Simulation summary

At the r2SCAN+rVV10 level, a surface Ge atom (bonded to 3 Ge, and to O of the adsorbate; 0.7 Å below the adsorbate-free surface's top heavy atom) beside intact adsorbed AlMe2(OiPr) on clean Ge(100)-p(2×2) surface with asymmetric dimers (surface coverage 0.78 nm⁻²) shows a d_min(Ge–Ge) of 2.46 Å, a longest Ge–Ge bond of 2.53 Å and a Ge–O bond length to the adsorbate of 1.93 Å.
According to HSE06 + one-dimensional multiphonon theory, a B-for-Si substitution (B_Si) in hafnium(IV) silicate (space group I41/amd) (net magnetization 2 μB (q = +1), 1 μB (q = 0)) (remark: the same atoms are lower as another defect; from an extrapolated curve; such values missed their lab check badly, and real capture can be far faster) has a direct multiphonon hole capture cross-section at 300 K, charge state 0 of 4.4e-15 cm², a direct multiphonon hole capture cross-section at 150 K, charge state 0 of 4.5e-15 cm², a direct multiphonon hole capture cross-section at 450 K, charge state 0 of 4.4e-15 cm², a nonradiative hole capture coefficient at 300 K, direct multiphonon emission, for a centre initially in charge state 0 of 2.7e-08 cm³/s and a thermal activation energy of σ_p near 300 K, hole capture by the defect in charge state 0 of 0.00 eV.
At the ωB97M-V/SMD//B3LYP-D4 level, the second intermediate in the aqueous oxidation of the Si-P bond of Si(OH)3-PH2 (a cluster model of phosphorus-doped silicon) by HO2⁻ (3 further explicit waters, etchant at 1 mol/L, multistep oxidation; at this point: with the bond broken and a new group on the center) shows a net atomic charge of the silicon centre from intrinsic atomic orbitals of 1.94 e and an IAO atomic charge on the departing P atom of -0.64 e.
At the RPBE ΔSCF on r2SCAN+rVV10 geometries level, a surface Si atom (bonded to 4 Ni and Si, and to C of the adsorbate; 0.1 Å above the adsorbate-free surface's top heavy atom) beside adsorbed MgCp2 (with a ligand detached from its metal) on clean NiSi(010) slab (Miller indices referred to the Pnma cell with b shortest) (surface coverage 0.89 nm⁻²) (remark: its lab check passed, but had no case like this; the thin slab distorts; the surface is metastable, as it has a lower form; partly dissociated, with a bond stretched by over 18%; at best metastable, as a reacted form is lower) shows a Si 2p3/2 binding energy shift relative to the substrate peak of 0.00 eV.
According to r²SCAN, a Ga atom (neighbours O at 1.82, 1.84, 1.88 and 2.00 Å; nearest metal Ga at 3.01 Å; 4.82 Å from the defect) at an O vacancy (charge +1; the missing O was bonded to 1 In and 2 Ga; nearest metals Ga at 1.8 Å, In at 2.0 Å, Ga at 2.2 Å, Zn at 3.0 Å and In at 3.2 Å) in amorphous In-Ga-Zn-O (In:Ga:Zn = 2:3:1) (remark: a learned potential made the glass; this form is never the stable one in HSE06) has a s-projected atomic spin population (PAW sphere) of 0.003 electrons, a p-electron spin moment of the atom within its PAW sphere of 0.003 electrons and a spin-up minus spin-down d occupation in the atom's PAW sphere of 0.001 electrons.
According to GGA-PBEsol, Co in place of Ni at the NiAl(110) / TaN(0001) (WC-type, Ta-terminated) coincidence interface (interfacial solute density of one atom per 1.51 nm², 13:20 surface cells in coincidence at 16.1°, TaN side strained by 1.5% and -0.6%) (remark: not checked against measurements; an idealized interface, with no sites tried inside the TaN) has a minimum segregation energy over all sites, relative to a substitutional site in bulk NiAl (negative if bound) of 0.01 eV.
According to r²SCAN, an O atom (bonded to 1 In and 3 Zn; 3.29 Å from the defect) at an O vacancy (charge 0; the missing O was bonded to 1 In and 3 Zn; nearest metals Zn at 1.7 Å, In at 1.8 Å, Zn at 2.1 Å, Zn at 2.2 Å and Zn at 3.2 Å) in amorphous InZnO_x (In/Zn = 1/5) (remark: such values missed their lab check; a learned potential made the glass; includes a lasting rearrangement of the glass) has a ¹⁷O quadrupole coupling constant (C_Q) of -1.93 MHz and a quadrupolar asymmetry parameter η_Q of 0.27.
At the r2SCAN+rVV10 level, a surface Cu atom (bonded to 9 Cu, and to 2 C of the adsorbate; 0.2 Å above the adsorbate-free surface's top heavy atom) beside intact adsorbed (1,3-cyclohexadiene)(methylcyclopentadienyl)iridium on bare Cu(111) surface (surface coverage 0.67 nm⁻²) (remark: partly dissociated, with a bond stretched by over 18%) shows a d_min(Cu–Cu) of 2.52 Å, a longest Cu–Cu bond of 2.62 Å, a shortest Cu–C bond length to the adsorbate of 2.29 Å and a longest Cu–C bond length to the adsorbate of 2.36 Å.
At the HSE level, the Ta-Ga pair (Ta_Sn–Ga_Sn) in tetragonal rutile tin(IV) oxide (charge +1, spin 1/2, about Cs symmetry, nucleus: Sn with 6 O at 2.05 to 2.09 Å, 4.73 Å from the atom with the most spin, mean of 2 alike) (remark: the isotropic part lacks core polarization) shows a smallest-magnitude ¹¹⁹Sn A-tensor principal component of 17.4 MHz, an intermediate-magnitude principal component of the tin-119 hyperfine interaction of 20.6 MHz and a principal ¹¹⁹Sn hyperfine coupling constant of largest magnitude of 20.7 MHz.
According to HSE06 on r2SCAN geometries, an In atom (bonded to 5 O at 2.09 to 2.18 Å) in amorphous InZnO_x (In/Zn = 5/1) (sample 3, generated by quenching, no defect introduced) (remark: such values missed their lab check, which had only other elements; a learned potential made the glass) has a ¹¹⁵In C_Q of 224 MHz.
According to RPBE ΔSCF on r2SCAN+rVV10 geometries, a C atom (in C14H17Ru; bonded to 2 H and C, and to 2 Ru of the surface) of the adsorbed product of the step Ru(EtCp)2 → C14H17Ru* + H* (Ru(EtCp)2 dissociates at a C-H bond of an ethyl's CH3) on bare Ru(0001) surface (surface coverage 0.99 nm⁻²) (remark: not checked against measurements; the product may have lower forms) has a core-level C 1s binding-energy shift (relative to C bonded to H, 2 C and Ru in gaseous Ru(EtCp)2, the lower in binding energy of 2 such, after adding the adsorbate-free surface's work function) of -0.54 eV.
According to r2SCAN+rVV10, zirconium disulphide (space group P-3m1) (1T phase, slip plane (0001), shear direction [2-1-10], remaining stresses relaxed to zero) (remark: the indices depend on the axes' setting, which may be turned 180° about c from the usual one) has a shortest Zr–S bond length at peak stress among bonds present in the unstrained crystal of 2.56 Å and a length of the longest original Zr–S bond at the stress maximum of 2.57 Å.
At the HSE level, Co on Ta's site in B-Ta2O5 (space group C2/c) shows a d_min(Co–O), q = -2 of 1.75 Å, a Δr(Co) from the lattice site, q = -2 of 0.08 Å, a d_min(Co–O), q = -3 of 1.96 Å and a Δr(Co) from the lattice site, q = -3 of 0.10 Å.
At the binary-encounter-Bethe (BEB) theory on G0W0 levels//ωB97X-D3(BJ) level, gaseous Ir(NH3) (name: ammineiridium) (remark: not checked against measurements) shows a 8 eV total electron ionisation (EI) cross-section of 1.01 Å², a 10 eV total electron ionisation (EI) cross-section of 3.08 Å², a 12 eV total electron ionisation (EI) cross-section of 4.85 Å², a 15 eV total electron ionisation (EI) cross-section of 6.94 Å², a 20 eV total electron ionisation (EI) cross-section of 9.53 Å² and a 30 eV total electron ionisation (EI) cross-section of 12.5 Å².
At the r2SCAN on HSE06 geometries level, Ni on Si's site in Si2N2O (space group Cmc21) (charge -1, spin 3/2, about C1 symmetry, nucleus: Si with 1 O at 1.63 Å and 3 N at 1.68 to 1.73 Å, 3.0 Å from the atom with the most spin) shows a spin-up minus spin-down electron count in the atom's Voronoi cell of 0.008 electrons.
According to r2SCAN ΔSCF on r2SCAN+rVV10 geometries, a surface N atom (bonded to 2 H and Al, and to In of the adsorbate; accepting an H bond from N, donating 2 H bonds to N; 0.1 Å above the adsorbate-free surface's top heavy atom) beside intact adsorbed InMe3 on NH2/H-terminated AlN(10-10) (one NH2 on each top-layer Al, one H on each top-layer N) (surface coverage 1.08 nm⁻²) (remark: its lab check passed, but had no case like this) has a N 1s BE (vs. E_vac of the adsorbate-free surface, one-point calibration to experiment) of 402.34 eV, a N 1s binding energy shift relative to the substrate peak of 1.47 eV, an initial-state contribution to the N 1s core-level shift relative to the substrate peak of 0.71 eV and a final-state (screening) contribution to the N 1s binding energy shift from the substrate line of 0.76 eV.
According to ωB97M-V/SMD//B3LYP-D4, the aqueous cleavage of the Ta-O bond of TaO(OH)2-OTaO(OH)2 (a cluster model of Ta2O5) by HF2⁻ (3 further explicit waters, etchant at 1 mol/L, a path on which the metal first binds the new group) (remark: this method missed its lab check; includes the metal's uptake of water; the metal may hold too few waters; forms with a further bridge, which can be much lower, were left out) has an electronic energy of TS1 (Ta–F bond formation and H transfer) relative to the separated reactants of -130.7 kJ mol⁻¹, a TS2 electronic energy (H transfer, vs. free reactants) of -176.3 kJ mol⁻¹, an IM2 electronic energy vs. isolated reactants (non-water ligand added to metal, target bond unbroken) of -204.4 kJ mol⁻¹ and an electronic energy of transition state 3, where the tantalum–fluorine bond forms, relative to infinitely separated reactants of -172.6 kJ mol⁻¹.
According to GGA-PBEsol, the band of the Mo-Cl stretch of Cl bonded to Mo (mixed with the skeletal bend at Mo bonded to Cl and three O; one mode per cell) at the reacting site before the step O-H* + O-MoO2Cl* → (O)2MoO2* + HCl (earlier: MoO2Cl2 binds at O-H and loses Cl as HCl) on Si(100)-(2×1) surface made up of H–Si–Si–OH dimers with all OH groups on one side of the row (cell covering 1.2 square nanometres) (remark: another conformer than in r2SCAN+rVV10) has an average length of the stretching bonds of 2.247 Å.
At the RPBE//rev-vdW-DF2 level, the reaction Co(iPr-dad)2* → Co(CH3CH(CH3)NCHCNCH(CH3)CH3)(iPr-dad)* + H* on Si-terminated CoSi2(111) precovered with 4.0 CH3 per nm² (1.49 nm² cell, iPr-dad: 1,4-diisopropyl-1,4-diazabutadiene) (remark: the layer rearranges into a higher form than its reference, and a lower one may exist; any barrier to entering the layer is left out) shows an apparent activation energy relative to the gas-phase reactant of 2.11 eV.
According to ωB97M-V/SMD//B3LYP-D4, the third transition state in the aqueous cleavage of the Si-Si bond of SiH2(OH)-SiH3 (a cluster model of silicon) by F⁻ with NH4⁺ (3 further explicit waters, etchant at 1 mol/L, its parts already together, associative path; at this point: H transfer) has a net atomic charge of the silicon centre from intrinsic atomic orbitals of 1.42 e and an IAO atomic charge on the departing Si atom of -0.11 e.
At the rev-vdW-DF2//r2SCAN+rVV10 level, the reaction O-H* + SiH4 → O-SiH3* + H2 (first ligand exchange) on hydroxylated m-HfO2(-111) with 2.3 terminal and 2.3 bridging OH per nm² (calculated in a cell of 1.31 square nanometers) (remark: r2SCAN+rVV10 missed its lab check on barriers; the saddle may be that of another motion) shows a reaction barrier with respect to the adsorbed initial state of 0.48 eV, an E_TS relative to the separated reactants of 0.25 eV, an E(TS) − E(adsorbed products) of 1.29 eV and an overall E_a (max. rise from any state to a later state, incl. desorption) of 0.48 eV.
According to PBEsol on rescaled r2SCAN geometries, the N interstitial (N_i) in platinum dialuminide (space group Fm-3m) (other low-lying N configuration, 4 Al nearest neighbours, Pt atoms displaced from ideal positions, 0.94 Å to nearest ideal Pt site) (remark: not checked against measurements; the lowest interstitial has a host atom off its site, which may take a high barrier to reach) has an E − E_min, E_min being r2SCAN's most stable N site (4 Al neighbours, host Pt off its ideal sites), without zero-point correction of 0.06 eV.
According to binary-encounter-Bethe (BEB) theory on G0W0 levels//ωB97X-D3(BJ), gaseous SbH2(NH2) (name: amidodihydridoantimony) (remark: not checked against measurements) has a 10 eV total electron ionisation (EI) cross-section of 0.0766 Å², a 12 eV total electron ionisation (EI) cross-section of 0.762 Å², a 15 eV total electron ionisation (EI) cross-section of 2.09 Å², a 20 eV total electron ionisation (EI) cross-section of 4.14 Å², a 30 eV total electron ionisation (EI) cross-section of 6.75 Å² and a 50 eV total electron ionisation (EI) cross-section of 8.41 Å².
At the r2SCAN on r2SCAN+rVV10 geometries level, an S atom (in C2H5S; bonded to C, and to 3 W of the surface) of reacted EtSH (split into C2H5S (on W) and H (on W)) on W(110) with half a monolayer of O adsorbed at three-fold hollows in a (2×1) pattern (surface coverage 0.88 nm⁻²) (remark: other products may be lower) shows a S Bader charge (ground state) of -0.54 e, a QTAIM charge of S in the presence of the core hole, including the hole's charge of -0.44 e and an increase in the adsorbate's Bader electron population with the core hole (an overestimate of the charge transfer) of 0.76.
According to r²SCAN, an O atom (bonded to 2 In and 1 Ga; 2.90 Å from the defect) at interstitial H (charge +1; as a hydroxyl; nearest metals Ga at 2.4 Å, In at 2.6 Å, In at 2.7 Å, In at 2.9 Å and In at 3.1 Å) in amorphous In-Ga oxide (In:Ga = 3:1) (remark: not checked against measurements; a learned potential made the glass; without the cell's charged background, about 0.2 eV higher per unit of positive charge; with the core hole its sign may differ) has an initial-state O 1s core-level binding energy shift relative to the O average in the defect-free film of 0.03 eV and an initial-state chemical shift of the O 1s XPS binding energy from the same atom's defect-free value of 0.27 eV.
According to r2SCAN+rVV10, a single oxygen atom on a suspended single-layer 1H-WSe2 membrane with one selenium atom missing from its upper side (remark: r2SCAN+rVV10 missed the one such barrier measured; the highest hop lies on one face, not in the crossing) has an E_TS for permeation (relative to the free atom) of -0.88 eV, a transition-state energy for crossing the sheet vs. ½ O2 of 1.93 eV and an energy at the highest point of the path through the sheet, relative to an adatom on the pristine sheet of 1.50 eV.
At the RPBE on r2SCAN geometries level, a Ga-for-B substitution (Ga_B) in titanium diboride (space group P6/mmm) (remark: not checked against measurements; may not be converged with the cell's size) shows a solution energy of Ga relative to bulk Ga and bulk B of 4.20 eV.
At the r²SCAN level, W segregated at the Σ9 (114)[1-10] symmetric tilt grain boundary in fcc Ir (solute on the Ir site 0.9 Å away from the interface plane, boundary area of 1.25 nm² per solute atom) (remark: this method missed its lab check) shows a dopant or impurity segregation energy, bulk Ir substitutional site as zero (negative if trapped) of -0.36 eV.
At the HSE level, N-vacancy defect near the interface between HfO2 and GaN(0001) (6.2 Å into GaN from interface 2, N-face GaN (000-1) / HfO2, 4-fold Ga coordination) (remark: one site in one model; this method missed its lab check) shows a one third of the trace of the 69Ga hyperfine tensor A, atom with the most spin, charge state +2 of 87.5 MHz.
According to r²SCAN, a Ga atom (with a share of the trapped electrons; neighbours O at 1.92, 1.98 and 2.09 Å; nearest metal Zn at 2.47 Å; 3.84 Å from the defect) at interstitial H (charge -1; as a hydroxyl; nearest metals Ga at 2.5 Å, Zn at 2.6 Å, Ga at 2.7 Å, Zn at 2.8 Å and Ga at 3.0 Å) in amorphous GaZnO_x (Ga/Zn = 5/1) (remark: not checked against measurements; a learned potential made the glass; metals trap two of the electrons; without the cell's charged background, about 0.2 eV higher per unit of positive charge; with the core hole its sign may differ) has an initial-state Ga 1s core-level binding energy shift relative to the Ga average in the defect-free film of -0.17 eV and an initial-state chemical shift of the Ga 1s XPS binding energy from the same atom's defect-free value of 0.09 eV.
At the PBEsol ΔSCF on r2SCAN+rVV10 geometries level, a Cl atom (in Cl3Hf; bonded to Hf, and to Y of the surface; one of 2 alike) of reacted HfCl4 (split into Cl3Hf (on O and Y) and Cl (on Y)) on (111) facet of Y2O3 in the bixbyite structure, hydroxylated to 3.1 bridging OH per nm² (surface coverage 0.52 nm⁻²) (remark: not checked against measurements; other products may be lower) shows a ΔBE(Cl 2p3/2) vs. Cl bonded to Hf in HfCl4(g) of -3.98 eV.
At the ωB97M-V/SMD//B3LYP-D4 with no outer waters level, the aqueous conversion of [Cd(C2O4)2(H2O)2]²⁻ (distorted octahedral, singlet, ligand bound by 4 carboxyl O) to [Cd(C2O4)2(H2O)]²⁻ (trigonal bipyramidal, singlet, ligand bound by 4 carboxyl O) (balanced by liquid water; ligand, in any protonation state: oxalate) (remark: not checked against measurements) shows a Gibbs energy change under standard-state conditions at 25 °C of -0.3 kJ mol⁻¹.